## In<sub>2</sub>SeSn(110) [I-42d, #122], film thickness 4.5 Å
PBEsol results
electron affinity: 3.7 eV

## KLiO<sub>2</sub>Zn(110) [C2/m, #12], film thickness 9.4 Å
r2SCAN results
electron affinity: 1.7 eV

## Hg<sub>2</sub>Te<sub>3</sub>Zn(11-20) [P3m1, #156], film thickness 6.7 Å
HSE06 results
electron affinity: 3.8 eV

## AcBrFI [R3m, #160], free-standing 2D crystal, 2L
HSEsol results
remark: doubtful
electron affinity: 2.8 eV